Computed values

Calculations on NiVO3 [P-1] with HSE06, on the structure from r²SCAN+U yield an ε$_{inf}$ of 5.72.
With hybrid DFT (HSE06), we obtain for LuSnSbO$_{6}$ [P312] a theoretical smallest direct band-gap energy E$_{g}$,dir of 4.81 eV.
With DFT-PBEsol, we obtain for Zr$_{6}$PtSb$_{2}$ [P$\bar{6}$2m] a phonon-limited electrical resistivity at 300 K in the lowest-resistivity direction of 20.41 uOhm cm, an electrical resistivity anisotropy ratio (max/min) of 5.10, a phonon-limited electrical resistivity at 77 K from the Ziman formula of 7.42 uOhm cm, a phonon-limited temperature coefficient of resistivity α (300 K) of 0.356 % per K, a Drude scattering time τ at 300 K of 10.6 fs and a PBEsol plasma energy of 3.24 eV.
Calculations on Ba$_{2}$SeO$_{5}$ [I4mm] with HSE06+D3 yield a net spin moment of 0.0 μ_B/atom.
With hybrid DFT (HSE06), we obtain for BaYInO4 [Pca21] a net spin moment of 0.0 μ_B/atom.
Calculations on SrGa$_{2}$P$_{2}$ [R$\bar{3}$m] with evGW0 from r²SCAN yield an evGW0 direct band gap of 1.19 eV.
With r²SCAN, from the elastic constants, we obtain for YInS$_{3}$ [Pnma] a v$_{L}$ (polycrystal) of 5.19 km s⁻¹, a v$_{t}$ (polycrystal) of 2.81 km s⁻¹ and a Debye characteristic temperature from elastic data of 336 K.
With r²SCAN+rVV10, we obtain for CdBeS$_{2}$ [I$\bar{4}$2d] a K$_{0}$ of 79 GPa.
Calculations on ordered Ba$_{0.75}$Sr$_{0.25}$O [Pm$\bar{3}$m] with r²SCAN with the gap of HSE06, with independent particles yield a film extinction coefficient at 193 nm of 0.43 and a Re(ñ) of the film at 193 nm of 2.25.
Calculations on the (100) surface of rocksalt CaTe [Fm$\bar{3}$m] with r²SCAN+rVV10 yield a surface energy σ of 0.5 J m-2.
Calculations on chalcopyrite AgGaSe$_{2}$ (temperature: 900, bands: hse06, doping: 19) with Boltzmann transport at a constant relaxation time (r²SCAN's bands fitted to HSE06's, with spin-orbit coupling) yield an n-type Seebeck coefficient S (10¹⁹ cm⁻³, 900 K, CRTA) of -189 μV/K, a conductivity effective mass m*$_{c}$ for 10¹⁹ cm⁻³ n-type doping at 900 K of 0.16 m₀, a N$_{v}$*K* for 10¹⁹ electrons/cm³ at T = 900 K of 0.8, an n-type PF_max (900 K, τ = 10 fs) of 6.7 μW/(cm K²), a best-axis power factor S²σ at optimal electron doping at 900 K for a relaxation time of 10 fs of 6.8 μW/(cm K²) and a thermoelectric power factor (PF) anisotropy ratio, best/worst axis, with electron doping optimized for the best axis (T = 900 K) of 1.0.
Calculations on BeGeP2 [I-42d] with r²SCANh yield a heat of formation of -0.4 eV atom⁻¹.